{"formula": "hexagonal FrZnAs(112̄0)", "sg": "#187", "case": "6.4-Å-thick slab", "xc": "DFT-HSE06", "theoretical band gap [eV]": 1.5}
{"formula": "tetragonal BeGeAs₂", "sg": "#122", "xc": "DFT-r2SCAN", "enthalpy of formation [eV/atom]": -0.3}
{"formula": "rhombohedral RuIrNi₂Al₄", "sg": "#166", "case": "Cu substituting for Ir, sublattice concentration 1/4", "xc": "optB88-vdW", "remark": "doubtful: it includes the strain energy of another functional's geometry", "ΔE_sub [eV]": 1.4}
{"formula": "orthorhombic CrNiP(0 1 0)", "sg": "#62", "case": "5.2-Å-thick slab", "xc": "DFT-r2SCAN", "remark": "not the ground state; doubtful", "surface energy γ [J/m2]": 1.9}